Simulation summary

We ran r2SCAN+rVV10 with HSE06 band edges on Sb(0001) deposited on SrMoO$_{4}$(001) and found that its n-type Schottky barrier height is 1.36 eV.
We ran r2SCAN+rVV10 with HSE06 band edges on AgMg(110) deposited on baddeleyite-structured ZrO$_{2}$(111) and found that its n-type Schottky barrier height is 0.84 eV.
We ran r2SCAN with HSE06 band edges on an Yb contact to diamond(111) (remark: this method failed its lab check) and found that its n-type Schottky barrier height is 4.00 eV and its p-type Schottky barrier height is 1.30 eV.
When Fm-3m VN(100) on Pnnm In4Se3(010) is calculated with r2SCAN+rVV10 with HSE06 band edges (remark: this method failed a lab check: a barrier's change between two metals on one substrate), the n-type Schottky barrier height is 0.17 eV and the p-type Schottky barrier height is 0.45 eV.